Calculated properties

Crystal	Method	Remark	Result
single Sc adatom on a defect-free, free-standing h-BN monolayer	RPBE on r²SCAN+rVV10 geometries	not checked against measurements; assumes that the spin changes freely	barrier to pass through the sheet from where it lands 4.57 eV
one Na atom on free-standing monolayer 1H-WS2 with O in place of one S of the upper face	rev-vdW-DF2 on r²SCAN+rVV10 geometries	not checked against measurements	barrier to pass through the sheet from where it lands (from above) 8.37 eV; barrier to pass through the sheet from where it lands (from below) 8.01 eV
lone gallium adatom on suspended monolayer graphene with a carbon monovacancy	HSE06+rVV10 on r²SCAN+rVV10 geometries	not checked against measurements; leaving the opening costs more	barrier to pass through the sheet from where it lands 1.30 eV
Cr (single atom) / free-standing 1L h-BN with divacancy	r²SCAN+rVV10	not checked against measurements; leaving the opening costs more	barrier to pass through the sheet from where it lands 0.17 eV
isolated Ni atom on free-standing monolayer h-BN with a tetravacancy (one N and its 3 neighbours removed) whose 6 rim sites are occupied by O	rev-vdW-DF2 on r²SCAN+rVV10 geometries	not checked against measurements	barrier to pass through the sheet from where it lands 0.31 eV
one Ta atom on a free-standing trigonal-prismatic (1H) WSe2 monolayer missing two adjacent Se atoms from its upper face	RPBE on r²SCAN+rVV10 geometries	not checked against measurements; from below, a trap on the path costs more to leave; assumes that the spin changes freely	barrier to pass through the sheet from where it lands (from above) 4.49 eV; barrier to pass through the sheet from where it lands (from below) 0.01 eV
single Al atom on free-standing monolayer 1H-MoS2 with one S of the top layer substituted by O	rev-vdW-DF2 on r²SCAN+rVV10 geometries	not checked against measurements	barrier to pass through the sheet from where it lands (from above) 4.34 eV; barrier to pass through the sheet from where it lands (from below) 3.64 eV
Y adatom on a free-standing 1H-MoS2 monolayer containing a single top-layer S vacancy	RPBE on r²SCAN+rVV10 geometries	not checked against measurements	barrier to pass through the sheet from where it lands (from above) 7.03 eV; barrier to pass through the sheet from where it lands (from below) 4.65 eV
one Pd atom on a free-standing trigonal-prismatic (1H) WSe2 monolayer missing two adjacent Se atoms from its upper face	HSE06+rVV10 on r²SCAN+rVV10 geometries	not checked against measurements	barrier to pass through the sheet from where it lands (from above) 4.70 eV; barrier to pass through the sheet from where it lands (from below) 2.37 eV
single Pd atom on freestanding pristine monolayer 1H-TaS2	r²SCAN+rVV10 on rev-vdW-DF2 geometries	not checked against measurements; noisy, as this method makes the sheet falsely magnetic	barrier to pass through the sheet from where it lands 3.47 eV
one Bi atom on a free-standing 1H-MoS2 sheet with a MoS3 vacancy complex cut from the top side, three S neighbours of the missing Mo being absent	rev-vdW-DF2 on r²SCAN+rVV10 geometries	not checked against measurements; leaving the opening costs more	barrier to pass through the sheet from where it lands (from above) 1.57 eV; barrier to pass through the sheet from where it lands (from below) 1.51 eV
one Ni atom on free-standing pristine monolayer 1T-PtS2	RPBE on r²SCAN+rVV10 geometries	not checked against measurements; may not be converged	barrier to pass through the sheet from where it lands 2.47 eV
single Ag atom on freestanding pristine monolayer 1T-HfSe2	r²SCAN+rVV10	not checked against measurements; may not be converged	barrier to pass through the sheet from where it lands 2.53 eV
single Bi atom on unsupported 1H-phase MoTe2 monolayer with one Mo atom removed	r²SCAN+rVV10	not checked against measurements; a trap on the path costs more to leave; leaving the opening costs more	barrier to pass through the sheet from where it lands 1.24 eV
Mg single atom + V_S(top) in free-standing 1T-ZrS2 monolayer	HSE06+rVV10 on r²SCAN+rVV10 geometries	not checked against measurements	barrier to pass through the sheet from where it lands (from above) 2.20 eV; barrier to pass through the sheet from where it lands (from below) 1.82 eV
one Fe atom on free-standing monolayer 1T-PtS2 with one S vacancy in the upper face	rev-vdW-DF2 on r²SCAN+rVV10 geometries	not checked against measurements; assumes that the spin changes freely	barrier to pass through the sheet from where it lands (from above) 1.77 eV; barrier to pass through the sheet from where it lands (from below) 1.07 eV